Calculated properties

[DD-RSH-CAM] luzonite Ga3AlAs4, Ti_Ga, atomically ordered alloy (remark: this method missed its lab check on levels): emission bandwidth at room temperature for hole capture by a center of charge -1 = 0.20 eV